r2SCAN meta-GGA predicts that In3Al2P2As3 [R3m] has a V/N of 25.1 Å^3/atom.